Computed values

trigonal Ga$_{8}$Te$_{3}$Se$_{5}$ (No. 156); MACE-MPA-0+D3(BJ) (machine-learned potential); enthalpy of formation -0.48 eV atom⁻¹
hexagonal YCuSi(11$\bar{2}$0) slab (No. 187), 8.1 Å thick film; r²SCAN+SOC (remark: doubtful: it includes the strain energy of another functional's geometry); surface energy 1.67 J/m2
trigonal RhNi$_{2}$Te$_{6}$ (No. 162); vdW-DF3-opt1; computed band gap 0.00 eV
triclinic Nb$_{2}$O$_{5}$ (No. 2), nickel-on-niobium substitution (Ni$_\text{Nb}$), 1 out of 8; SOGGA (remark: doubtful: it includes the strain energy of another functional's geometry); substitutional energy 10.16 eV
trigonal Mg$_{7}$In$_{4}$Sn (No. 164); r²SCAN; mean density of states in a window of roughly ±0.4 eV centred on E$_{F}$ 0.318 states/eV per atom
triclinic ZrGe$_{3}$S$_{2}$Se$_{6}$ (No. 1); DFT-LDA (remark: doubtful: it includes the strain energy of another functional's geometry); enthalpy of formation -0.49 eV atom⁻¹
cubic SrPdSi(001) slab (No. 198), 13.0 Å thick film; SCAN+rVV10 (remark: doubtful: it includes the strain energy of another functional's geometry); surface energy 1.28 J/m2
trigonal In$_{4}$Ga$_{2}$TeSe$_{5}$ (No. 156), silicon-on-gallium substitution (Si$_\text{Ga}$) (next to 1 In and 3 Se), 1 out of 6; revPBE0 (remark: doubtful); total spin magnetic moment of the cell 0.500 μ_B; largest single-site spin moment (m$_{max}$) 0.059 μ_B
monoclinic Ba$_{2}$Ir$_{2}$BGe$_{2}$ (No. 12); r²SCAN+SOC; mean density of states in a window of roughly ±0.4 eV centred on E$_{F}$ 0.345 states/eV per atom
tetragonal CuIn$_{2}$AsS$_{2}$ (No. 119); r²SCAN; enthalpy of formation -0.54 eV atom⁻¹
hexagonal Sc$_{2}$Ni$_{3}$Si(10$\bar{1}$0) slab (No. 194), 4.3 Å thick film; r²SCAN+rVV10; electron work function 3.62 eV
tetragonal Pd$_{14}$InSb (No. 123), neutral antisite indium on the palladium sublattice (In$_\text{Pd}$) (site 2 of 5), 32-atom supercell, referenced to the pure elements; PET-OMat-S (machine-learned potential); formation energy E$_{f}$ -1.63 eV